Relaxed structures from a DFT study of Be on Ti's site at the top of the slip by 1/3[-12-10] on (10-10) in Ti (P63/mmc)

They can include metastable forms and reference structures, such as a clean host or a free molecule. Learned potentials proposed many of the starting structures, and made any amorphous part.

A guest at one site (BeTi143, net moment 2 μB), relaxed in r2SCAN with the slip held:
144
Lattice="5.8718 -9.2776 0 5.8718 9.2776 0 0.4404 0 23.0666" pbc="T T T"
Ti 5.873 -5.796 0.773
Ti 2.935 -1.16 0.775
Ti 5.872 -1.157 0.78
Ti 8.807 -1.159 0.778
Ti 2.935 3.48 0.775
Ti 5.872 3.477 0.78
Ti 8.807 3.478 0.778
Ti 5.873 8.116 0.773
Ti 7.339 -3.471 1.647
Ti 1.466 1.16 1.647
Ti 4.403 1.16 1.643
Ti 10.275 1.16 1.646
Ti 7.339 5.79 1.647
Ti 4.405 -3.478 1.651
Ti 7.343 1.16 1.664
Ti 4.405 5.798 1.651
Ti 4.403 -5.804 3.315
Ti 7.338 -5.787 3.31
Ti 1.466 -1.171 3.31
Ti 4.405 -1.156 3.316
Ti 7.342 -1.16 3.34
Ti 10.275 -1.154 3.315
Ti 4.405 3.475 3.316
Ti 7.342 3.48 3.34
Ti 5.879 -8.118 4.21
Ti 2.947 -3.489 4.212
Ti 5.86 -3.467 4.219
Ti 8.819 -3.469 4.212
Ti 2.927 1.16 4.197
Ti 5.871 1.16 4.219
Ti 8.812 1.16 4.236
Ti 5.86 5.787 4.219
Ti 5.869 -5.796 5.837
Ti 2.926 -1.173 5.827
Ti 2.926 3.492 5.827
Ti 5.869 8.115 5.837
Ti 8.825 -1.157 5.874
Ti 5.867 -1.149 5.877
Ti 5.867 3.468 5.877
Ti 8.825 3.477 5.874
Ti 7.335 -3.46 6.757
Ti 4.411 -3.425 6.831
Ti 1.499 1.16 6.784
Ti 4.358 1.16 6.762
Ti 7.326 1.16 6.809
Ti 10.3 1.16 6.802
Ti 4.411 5.744 6.831
Ti 7.335 5.78 6.757
Ti 4.458 -5.793 8.342
Ti 7.372 -5.782 8.272
Ti 1.501 -1.176 8.272
Ti 10.33 -1.165 8.342
Ti 7.337 -1.136 8.35
Ti 7.337 3.456 8.35
Ti 4.32 -1.023 8.46
Ti 4.32 3.343 8.46
Be 2.738 1.16 9.218
Ti 2.935 -3.462 9.339
Ti 8.807 -3.496 9.339
Ti 5.895 -3.434 9.401
Ti 8.869 1.16 9.436
Ti 5.895 5.754 9.401
Ti 5.952 -8.118 9.451
Ti 5.884 1.16 9.518
Ti 7.74 -5.834 10.902
Ti 1.868 -1.124 10.902
Ti 4.82 -5.804 10.991
Ti 7.771 -1.173 10.995
Ti 10.691 -1.154 10.991
Ti 7.771 3.492 10.995
Ti 4.918 -1.191 11.107
Ti 4.918 3.51 11.107
Ti 3.409 1.16 11.787
Ti 3.363 -3.468 12.033
Ti 9.234 -3.49 12.033
Ti 6.279 -8.118 12.09
Ti 6.33 -3.509 12.059
Ti 6.318 1.16 12.11
Ti 9.234 1.16 12.085
Ti 6.33 5.829 12.059
Ti 3.35 -1.111 13.546
Ti 3.35 3.43 13.546
Ti 6.302 -5.789 13.616
Ti 6.345 -1.174 13.649
Ti 9.251 -1.177 13.61
Ti 6.345 3.494 13.649
Ti 9.251 3.496 13.61
Ti 6.302 8.109 13.616
Ti 4.829 -3.451 14.528
Ti 1.904 1.16 14.496
Ti 4.839 1.16 14.497
Ti 4.829 5.771 14.528
Ti 7.797 -3.493 14.555
Ti 7.788 1.16 14.571
Ti 10.715 1.16 14.561
Ti 7.797 5.812 14.555
Ti 4.841 -5.789 16.176
Ti 7.787 -5.811 16.168
Ti 4.833 -1.152 16.169
Ti 7.788 -1.165 16.195
Ti 10.713 -1.169 16.176
Ti 1.915 -1.147 16.168
Ti 4.833 3.472 16.169
Ti 7.788 3.484 16.195
Ti 6.313 -8.118 17.067
Ti 3.376 -3.476 17.081
Ti 6.312 -3.478 17.057
Ti 9.248 -3.482 17.081
Ti 3.379 1.16 17.055
Ti 6.304 1.16 17.062
Ti 9.253 1.16 17.085
Ti 6.312 5.798 17.057
Ti 6.312 -5.796 18.738
Ti 3.375 -1.152 18.74
Ti 6.31 -1.16 18.739
Ti 3.375 3.472 18.74
Ti 6.31 3.48 18.739
Ti 6.312 8.115 18.738
Ti 9.252 -1.162 18.752
Ti 9.252 3.481 18.752
Ti 4.844 -3.476 19.616
Ti 7.78 -3.478 19.614
Ti 1.906 1.16 19.611
Ti 4.846 1.16 19.613
Ti 7.778 1.16 19.613
Ti 10.72 1.16 19.618
Ti 4.844 5.795 19.616
Ti 7.78 5.798 19.614
Ti 4.846 -5.798 21.297
Ti 7.78 -5.798 21.293
Ti 1.908 -1.16 21.293
Ti 4.844 -1.157 21.297
Ti 7.778 -1.161 21.297
Ti 10.718 -1.161 21.297
Ti 4.844 3.477 21.297
Ti 7.778 3.48 21.297
Ti 6.313 -8.118 22.162
Ti 3.377 -3.481 22.161
Ti 6.312 -3.476 22.162
Ti 9.249 -3.477 22.161
Ti 3.374 1.16 22.158
Ti 6.315 1.16 22.164
Ti 9.246 1.16 22.161
Ti 6.312 5.796 22.162

A guest at one site (BeTi143, net moment 1 μB), relaxed in r2SCAN with the slip held:
144
Lattice="5.8718 -9.2776 0 5.8718 9.2776 0 0.4404 0 23.0666" pbc="T T T"
Ti 5.866 -5.799 0.789
Ti 2.933 -1.158 0.78
Ti 5.875 -1.16 0.785
Ti 8.805 -1.161 0.78
Ti 2.941 3.479 0.784
Ti 5.868 3.479 0.791
Ti 8.812 3.479 0.787
Ti 5.875 8.118 0.785
Ti 4.402 -3.475 1.659
Ti 7.34 -3.489 1.656
Ti 1.468 1.17 1.656
Ti 4.402 1.155 1.658
Ti 7.343 1.163 1.652
Ti 10.274 1.155 1.659
Ti 4.402 5.804 1.658
Ti 7.343 5.795 1.652
Ti 4.402 -5.799 3.332
Ti 1.471 -1.165 3.316
Ti 4.401 -1.163 3.346
Ti 7.343 -1.155 3.316
Ti 10.273 -1.157 3.346
Ti 4.4 3.479 3.325
Ti 7.342 3.479 3.341
Ti 7.342 -5.799 3.353
Ti 5.885 -8.11 4.218
Ti 2.935 -3.478 4.228
Ti 5.885 -3.487 4.218
Ti 8.8 -3.488 4.222
Ti 2.928 1.169 4.222
Ti 5.867 1.161 4.207
Ti 8.807 1.159 4.228
Ti 5.867 5.797 4.207
Ti 5.897 -1.187 5.847
Ti 5.897 8.145 5.847
Ti 5.844 -5.799 5.887
Ti 8.785 -1.208 5.871
Ti 2.913 -1.111 5.871
Ti 2.959 3.479 5.907
Ti 5.875 3.479 5.868
Ti 8.805 3.479 5.892
Ti 4.388 -3.455 6.761
Ti 4.45 1.141 6.781
Ti 7.339 1.139 6.755
Ti 10.26 1.136 6.761
Ti 4.45 5.817 6.781
Ti 7.339 5.819 6.755
Ti 7.31 -3.601 6.865
Ti 1.438 1.282 6.865
Ti 4.537 -5.799 8.349
Be 7.366 -5.799 8.278
Ti 7.329 -1.195 8.297
Ti 1.457 -1.124 8.297
Ti 7.3 3.479 8.321
Ti 4.42 -1.179 8.391
Ti 10.292 -1.14 8.391
Ti 4.273 3.479 8.374
Ti 2.935 -3.527 9.331
Ti 8.786 -3.469 9.253
Ti 2.914 1.15 9.253
Ti 8.807 1.207 9.331
Ti 5.905 -8.065 9.412
Ti 5.905 -3.532 9.412
Ti 5.861 1.195 9.425
Ti 5.861 5.763 9.425
Ti 7.707 -5.799 10.816
Ti 1.892 -1.152 10.936
Ti 7.764 -1.167 10.936
Ti 7.79 3.479 10.979
Ti 4.826 -5.799 11.072
Ti 4.875 -1.162 11.05
Ti 10.747 -1.158 11.05
Ti 4.896 3.479 11.072
Ti 3.367 -3.466 12.013
Ti 9.226 -3.51 11.95
Ti 9.238 1.146 12.013
Ti 3.354 1.191 11.95
Ti 6.326 -8.104 12.065
Ti 6.326 -3.493 12.065
Ti 6.33 1.159 12.069
Ti 6.33 5.799 12.069
Ti 6.335 -5.799 13.623
Ti 6.325 -1.162 13.618
Ti 9.239 -1.178 13.58
Ti 3.367 -1.141 13.58
Ti 3.347 3.479 13.585
Ti 6.325 3.479 13.647
Ti 9.235 3.479 13.61
Ti 6.325 8.12 13.618
Ti 4.84 -3.48 14.526
Ti 7.787 -3.477 14.54
Ti 1.915 1.158 14.54
Ti 4.836 1.165 14.517
Ti 10.711 1.161 14.526
Ti 4.836 5.793 14.517
Ti 7.786 1.157 14.55
Ti 7.786 5.801 14.55
Ti 4.842 -5.799 16.177
Ti 7.785 -5.799 16.18
Ti 1.914 -1.158 16.183
Ti 4.839 -1.157 16.164
Ti 7.786 -1.161 16.183
Ti 10.711 -1.163 16.164
Ti 4.834 3.479 16.173
Ti 7.786 3.479 16.194
Ti 6.311 -8.12 17.063
Ti 3.38 -3.479 17.076
Ti 6.311 -3.477 17.063
Ti 9.25 -3.478 17.072
Ti 3.378 1.159 17.072
Ti 6.307 1.161 17.061
Ti 9.252 1.159 17.076
Ti 6.307 5.797 17.061
Ti 6.312 -5.799 18.742
Ti 3.378 -1.158 18.745
Ti 6.311 -1.159 18.739
Ti 9.25 -1.161 18.745
Ti 3.377 3.479 18.746
Ti 6.309 3.479 18.744
Ti 6.311 8.117 18.739
Ti 9.251 3.479 18.75
Ti 4.845 -3.478 19.619
Ti 7.779 -3.48 19.617
Ti 1.907 1.161 19.617
Ti 4.845 1.159 19.619
Ti 7.779 1.16 19.615
Ti 10.717 1.159 19.619
Ti 4.845 5.799 19.619
Ti 7.779 5.798 19.615
Ti 4.847 -5.799 21.301
Ti 7.779 -5.799 21.307
Ti 1.907 -1.161 21.298
Ti 4.845 -1.159 21.303
Ti 7.779 -1.158 21.298
Ti 10.717 -1.16 21.303
Ti 4.843 3.479 21.301
Ti 7.779 3.479 21.303
Ti 6.313 -8.118 22.171
Ti 3.378 -3.48 22.166
Ti 6.313 -3.479 22.171
Ti 9.248 -3.479 22.167
Ti 3.376 1.16 22.167
Ti 6.311 1.161 22.169
Ti 9.249 1.161 22.166
Ti 6.311 5.797 22.169

A guest at one site (BeTi143, net moment 0.3 μB), relaxed in r2SCAN with the slip held:
144
Lattice="5.8718 -9.2776 0 5.8718 9.2776 0 0.4404 0 23.0666" pbc="T T T"
Ti 5.87 -5.794 0.775
Ti 2.937 -1.162 0.775
Ti 5.872 -1.158 0.791
Ti 8.808 -1.158 0.788
Ti 2.937 3.481 0.775
Ti 5.872 3.477 0.791
Ti 8.808 3.478 0.788
Ti 5.87 8.113 0.775
Ti 7.341 -3.47 1.648
Ti 1.467 1.16 1.646
Ti 7.341 5.789 1.648
Ti 4.401 -3.477 1.664
Ti 4.4 1.16 1.653
Ti 7.343 1.16 1.664
Ti 10.28 1.16 1.655
Ti 4.401 5.797 1.664
Ti 4.404 -5.804 3.335
Ti 7.339 -5.779 3.299
Ti 1.468 -1.179 3.299
Ti 4.4 -1.152 3.338
Ti 7.343 -1.152 3.344
Ti 10.276 -1.154 3.335
Ti 4.4 3.472 3.338
Ti 7.343 3.472 3.344
Ti 5.925 -8.118 4.216
Ti 2.939 -3.46 4.228
Ti 5.865 -3.49 4.218
Ti 8.811 -3.498 4.228
Ti 2.887 1.16 4.213
Ti 5.852 1.16 4.225
Ti 8.831 1.16 4.238
Ti 5.865 5.809 4.218
Ti 5.914 -5.868 5.874
Ti 5.858 -1.156 5.855
Ti 8.825 -1.164 5.862
Ti 2.889 -1.08 5.896
Ti 2.889 3.399 5.896
Ti 5.858 3.475 5.855
Ti 8.825 3.484 5.862
Ti 5.914 8.188 5.874
Be 1.452 1.16 6.706
Ti 4.414 -3.463 6.759
Ti 7.325 -3.512 6.752
Ti 4.374 1.16 6.824
Ti 7.337 1.16 6.78
Ti 10.334 1.16 6.837
Ti 4.414 5.782 6.759
Ti 7.325 5.832 6.752
Ti 7.327 -5.85 8.247
Ti 1.455 -1.108 8.247
Ti 7.339 -1.164 8.309
Ti 7.339 3.484 8.309
Ti 4.382 -5.757 8.375
Ti 4.439 -1.17 8.419
Ti 10.254 -1.201 8.375
Ti 4.439 3.49 8.419
Ti 2.864 1.16 9.187
Ti 5.891 -8.118 9.311
Ti 2.904 -3.46 9.303
Ti 8.776 -3.498 9.303
Ti 8.818 1.16 9.348
Ti 5.91 -3.486 9.445
Ti 5.91 5.805 9.445
Ti 5.902 1.16 9.451
Ti 7.753 -5.84 10.879
Ti 7.755 -1.176 10.944
Ti 1.881 -1.118 10.879
Ti 7.755 3.495 10.944
Ti 4.849 -5.805 11.044
Ti 10.721 -1.153 11.044
Ti 4.891 -1.158 11.1
Ti 4.891 3.477 11.1
Ti 6.312 -8.118 12.027
Ti 3.361 -3.464 11.988
Ti 9.232 -3.494 11.988
Ti 3.377 1.16 11.96
Ti 9.215 1.16 12.037
Ti 6.331 -3.495 12.085
Ti 6.34 1.16 12.103
Ti 6.331 5.814 12.085
Ti 6.324 -5.811 13.613
Ti 6.334 -1.162 13.643
Ti 9.233 -1.17 13.597
Ti 3.358 -1.149 13.592
Ti 3.358 3.469 13.592
Ti 6.334 3.481 13.643
Ti 9.233 3.49 13.597
Ti 6.324 8.13 13.613
Ti 4.841 -3.475 14.526
Ti 1.914 1.16 14.531
Ti 4.838 1.16 14.526
Ti 10.709 1.16 14.523
Ti 4.841 5.795 14.526
Ti 7.783 -3.486 14.551
Ti 7.788 1.16 14.573
Ti 7.783 5.805 14.551
Ti 4.84 -5.799 16.168
Ti 7.783 -5.804 16.182
Ti 1.911 -1.154 16.182
Ti 4.839 -1.158 16.175
Ti 7.787 -1.165 16.196
Ti 10.711 -1.16 16.168
Ti 4.839 3.478 16.175
Ti 7.787 3.484 16.196
Ti 6.309 -8.118 17.062
Ti 3.38 -3.477 17.076
Ti 6.308 -3.48 17.067
Ti 9.252 -3.482 17.076
Ti 3.378 1.16 17.072
Ti 6.309 1.16 17.069
Ti 9.252 1.16 17.083
Ti 6.308 5.8 17.067
Ti 6.31 -5.8 18.742
Ti 3.377 -1.158 18.747
Ti 6.31 -1.16 18.746
Ti 9.252 -1.162 18.749
Ti 3.377 3.477 18.747
Ti 6.31 3.48 18.746
Ti 9.252 3.481 18.749
Ti 6.31 8.119 18.742
Ti 4.845 -3.477 19.622
Ti 7.779 -3.477 19.616
Ti 1.907 1.16 19.618
Ti 4.846 1.16 19.619
Ti 7.781 1.16 19.62
Ti 10.716 1.16 19.621
Ti 4.845 5.797 19.622
Ti 7.779 5.797 19.616
Ti 4.846 -5.799 21.302
Ti 7.779 -5.796 21.3
Ti 1.907 -1.163 21.3
Ti 4.844 -1.157 21.303
Ti 7.78 -1.159 21.305
Ti 10.718 -1.159 21.302
Ti 4.844 3.477 21.303
Ti 7.78 3.478 21.305
Ti 6.315 -8.118 22.168
Ti 3.379 -3.482 22.167
Ti 6.309 -3.474 22.168
Ti 9.25 -3.476 22.167
Ti 3.374 1.16 22.164
Ti 6.312 1.16 22.175
Ti 9.249 1.16 22.173
Ti 6.309 5.794 22.168

A guest at one site (BeTi143), relaxed in r2SCAN with the slip held:
144
Lattice="5.8718 -9.2776 0 5.8718 9.2776 0 0.4404 0 23.0666" pbc="T T T"
Ti 5.927 -5.799 0.74
Ti 5.817 3.479 0.739
Ti 5.872 -1.159 0.794
Ti 8.808 -1.194 0.772
Ti 2.936 -1.125 0.772
Be 2.935 3.479 0.785
Ti 8.808 3.479 0.766
Ti 5.872 8.118 0.794
Ti 4.416 -3.48 1.636
Ti 7.39 -3.533 1.608
Ti 1.518 1.213 1.608
Ti 4.353 1.213 1.608
Ti 7.328 1.161 1.635
Ti 10.288 1.161 1.636
Ti 4.353 5.745 1.608
Ti 7.328 5.797 1.635
Ti 4.419 -5.799 3.296
Ti 7.402 -5.799 3.279
Ti 7.341 -1.17 3.3
Ti 10.274 -1.17 3.3
Ti 1.469 -1.149 3.3
Ti 4.403 -1.149 3.3
Ti 4.341 3.479 3.28
Ti 7.325 3.479 3.295
Ti 5.878 -8.11 4.178
Ti 2.936 -3.485 4.182
Ti 5.878 -3.487 4.178
Ti 8.808 -3.461 4.231
Ti 2.936 1.142 4.231
Ti 5.866 1.167 4.177
Ti 8.808 1.165 4.182
Ti 5.866 5.791 4.177
Ti 5.885 -5.799 5.826
Ti 2.936 -1.171 5.84
Ti 5.872 -1.16 5.821
Ti 8.808 -1.148 5.84
Ti 2.936 3.479 5.835
Ti 5.858 3.479 5.823
Ti 8.808 3.479 5.821
Ti 5.872 8.119 5.821
Ti 4.406 -3.484 6.754
Ti 7.339 -3.475 6.777
Ti 1.467 1.155 6.777
Ti 4.405 1.155 6.777
Ti 7.337 1.163 6.753
Ti 10.278 1.165 6.754
Ti 4.405 5.803 6.777
Ti 7.337 5.795 6.753
Ti 4.406 -5.799 8.33
Ti 7.341 -5.799 8.336
Ti 1.465 -1.165 8.334
Ti 4.407 -1.166 8.334
Ti 7.337 -1.155 8.334
Ti 10.279 -1.153 8.334
Ti 4.403 3.479 8.332
Ti 7.337 3.479 8.322
Ti 5.87 -8.117 9.382
Ti 2.933 -3.483 9.371
Ti 5.87 -3.48 9.382
Ti 8.81 -3.476 9.386
Ti 2.938 1.156 9.386
Ti 5.874 1.161 9.383
Ti 8.805 1.163 9.371
Ti 5.874 5.797 9.383
Ti 4.846 -5.799 11.006
Ti 7.784 -5.799 11.01
Ti 1.908 -1.163 11.004
Ti 4.844 -1.162 11.005
Ti 7.78 -1.156 11.004
Ti 10.716 -1.158 11.005
Ti 4.842 3.479 11.004
Ti 7.777 3.479 10.996
Ti 3.376 -3.481 12.046
Ti 9.248 1.162 12.046
Ti 6.315 -8.118 12.052
Ti 6.315 -3.479 12.052
Ti 9.248 -3.48 12.055
Ti 3.376 1.161 12.055
Ti 6.31 1.16 12.052
Ti 6.31 5.798 12.052
Ti 6.314 -5.799 13.624
Ti 3.376 -1.161 13.62
Ti 6.312 -1.16 13.622
Ti 9.248 -1.158 13.62
Ti 3.377 3.479 13.629
Ti 6.311 3.479 13.621
Ti 9.247 3.479 13.622
Ti 6.312 8.118 13.622
Ti 4.846 -3.48 14.553
Ti 7.78 -3.48 14.559
Ti 1.908 1.16 14.559
Ti 4.844 1.16 14.559
Ti 7.779 1.16 14.553
Ti 10.717 1.16 14.553
Ti 4.844 5.798 14.559
Ti 7.779 5.798 14.553
Ti 4.848 -5.799 16.198
Ti 7.778 -5.799 16.202
Ti 1.91 -1.161 16.193
Ti 4.842 -1.161 16.193
Ti 7.782 -1.159 16.193
Ti 10.714 -1.158 16.193
Ti 4.847 3.479 16.202
Ti 7.775 3.479 16.197
Ti 6.316 -8.121 17.087
Ti 3.376 -3.481 17.079
Ti 6.316 -3.476 17.087
Ti 9.248 -3.488 17.087
Ti 3.376 1.168 17.087
Ti 6.308 1.157 17.088
Ti 9.248 1.162 17.079
Ti 6.308 5.802 17.088
Ti 3.376 -1.154 18.745
Ti 9.248 -1.165 18.745
Ti 6.31 -5.799 18.765
Ti 6.312 -1.16 18.773
Ti 3.377 3.479 18.783
Ti 6.314 3.479 18.764
Ti 9.248 3.479 18.761
Ti 6.312 8.118 18.773
Ti 4.837 -3.472 19.617
Ti 7.788 -3.493 19.638
Ti 1.916 1.174 19.638
Ti 4.837 1.174 19.638
Ti 7.787 1.153 19.617
Ti 10.709 1.153 19.617
Ti 4.837 5.785 19.638
Ti 7.787 5.805 19.617
Ti 4.847 -5.799 21.305
Ti 7.8 -1.181 21.306
Ti 10.696 -1.181 21.306
Ti 1.928 -1.138 21.306
Ti 4.824 -1.138 21.306
Ti 7.777 3.479 21.304
Ti 7.775 -5.799 21.382
Ti 4.849 3.479 21.382
Ti 6.283 -8.142 22.145
Ti 3.376 -3.467 22.15
Ti 6.283 -3.455 22.145
Ti 6.341 1.135 22.145
Ti 9.248 1.148 22.15
Ti 6.341 5.823 22.145
Ti 9.248 -3.544 22.226
Ti 3.376 1.225 22.226

A guest at one site (BeTi143, net moment 0.1 μB), relaxed in r2SCAN with the slip held:
144
Lattice="5.8718 -9.2776 0 5.8718 9.2776 0 0.4404 0 23.0666" pbc="T T T"
Ti 5.934 -5.799 0.74
Ti 2.872 3.479 0.738
Ti 5.873 -1.171 0.757
Ti 8.807 -1.17 0.757
Ti 2.935 -1.149 0.757
Ti 5.856 3.479 0.751
Ti 8.823 3.479 0.751
Ti 5.873 8.129 0.757
Ti 4.409 -3.488 1.617
Ti 4.398 1.168 1.617
Ti 7.34 1.167 1.623
Ti 10.281 1.168 1.617
Ti 4.398 5.79 1.617
Ti 7.34 5.791 1.623
Ti 7.34 -3.459 1.668
Ti 1.468 1.14 1.668
Ti 4.413 -5.799 3.3
Ti 7.339 -5.799 3.307
Ti 1.468 -1.169 3.315
Ti 4.404 -1.16 3.295
Ti 7.34 -1.15 3.315
Ti 10.276 -1.159 3.295
Ti 4.394 3.479 3.3
Ti 7.34 3.479 3.296
Ti 5.87 -8.121 4.208
Ti 2.937 -3.482 4.189
Ti 5.87 -3.476 4.208
Ti 8.809 -3.475 4.208
Ti 2.937 1.156 4.208
Ti 5.87 1.163 4.188
Ti 8.809 1.163 4.189
Ti 5.87 5.795 4.188
Ti 5.875 -5.799 5.838
Ti 2.94 -1.165 5.836
Ti 5.869 -1.154 5.836
Ti 8.812 -1.154 5.836
Ti 2.933 3.479 5.837
Ti 5.869 3.479 5.826
Ti 8.81 3.479 5.827
Ti 5.869 8.113 5.836
Ti 4.404 -3.481 6.771
Ti 7.34 -3.475 6.773
Ti 1.468 1.156 6.773
Ti 4.404 1.16 6.771
Ti 7.339 1.162 6.764
Ti 10.276 1.162 6.771
Ti 4.404 5.798 6.771
Ti 7.339 5.796 6.764
Ti 4.4 -5.799 8.342
Ti 7.34 -5.799 8.341
Ti 1.469 -1.163 8.341
Ti 4.405 -1.16 8.34
Ti 7.341 -1.157 8.341
Ti 10.276 -1.159 8.34
Ti 4.406 3.479 8.336
Ti 7.338 3.479 8.336
Ti 5.872 -8.117 9.388
Ti 2.934 -3.479 9.385
Ti 5.872 -3.48 9.388
Ti 8.809 -3.48 9.39
Ti 2.937 1.161 9.39
Ti 5.872 1.159 9.385
Ti 8.806 1.16 9.385
Ti 5.872 5.799 9.385
Ti 4.848 -5.799 11.015
Ti 7.781 -5.799 11.018
Ti 1.908 -1.161 11.011
Ti 4.844 -1.159 11.011
Ti 7.78 -1.159 11.011
Ti 10.715 -1.16 11.011
Ti 4.841 3.479 11.007
Ti 7.78 3.479 11.011
Ti 6.313 -8.117 12.059
Ti 3.378 -3.48 12.054
Ti 6.313 -3.48 12.059
Ti 9.248 -3.48 12.061
Ti 3.376 1.161 12.061
Ti 6.31 1.161 12.054
Ti 9.25 1.161 12.054
Ti 6.31 5.798 12.054
Ti 6.311 -5.799 13.635
Ti 3.375 -1.161 13.627
Ti 6.313 -1.159 13.627
Ti 9.247 -1.159 13.627
Ti 3.379 3.479 13.634
Ti 6.308 3.479 13.63
Ti 9.251 3.479 13.631
Ti 6.313 8.118 13.627
Ti 4.847 -3.476 14.561
Ti 7.781 -3.488 14.561
Ti 1.909 1.169 14.561
Ti 4.841 1.156 14.561
Ti 7.78 1.161 14.551
Ti 10.719 1.157 14.561
Ti 4.841 5.802 14.561
Ti 7.78 5.797 14.551
Ti 4.842 -5.799 16.202
Ti 7.78 -5.799 16.223
Ti 1.908 -1.155 16.183
Ti 4.844 -1.16 16.213
Ti 7.78 -1.164 16.183
Ti 10.716 -1.16 16.213
Ti 4.846 3.479 16.202
Ti 7.78 3.479 16.199
Ti 6.319 -8.105 17.094
Ti 3.369 -3.472 17.074
Ti 6.319 -3.492 17.094
Ti 9.241 -3.492 17.094
Ti 3.369 1.172 17.094
Ti 6.319 1.153 17.075
Ti 9.241 1.153 17.074
Ti 6.319 5.805 17.075
Ti 6.304 -5.799 18.827
Ti 6.333 -1.181 18.755
Ti 9.228 -1.181 18.755
Ti 3.356 -1.139 18.755
Ti 3.385 3.479 18.827
Ti 6.309 3.479 18.752
Ti 9.25 3.479 18.752
Ti 6.333 8.14 18.755
Ti 4.815 -3.454 19.603
Ti 4.874 1.134 19.603
Ti 7.78 1.147 19.607
Ti 10.686 1.134 19.603
Ti 4.874 5.824 19.603
Ti 7.78 5.811 19.607
Ti 7.78 -3.547 19.68
Ti 1.909 1.228 19.68
Ti 4.898 -5.799 21.26
Be 7.778 -5.799 21.305
Ti 4.845 -1.16 21.32
Ti 7.781 -1.196 21.295
Ti 10.716 -1.159 21.32
Ti 1.909 -1.123 21.295
Ti 4.791 3.479 21.259
Ti 7.78 3.479 21.288
Ti 6.364 -8.061 22.123
Ti 6.364 -3.536 22.123
Ti 9.197 -3.536 22.123
Ti 3.325 1.216 22.123
Ti 3.388 -3.48 22.151
Ti 6.301 1.16 22.151
Ti 9.259 1.16 22.151
Ti 6.301 5.798 22.151
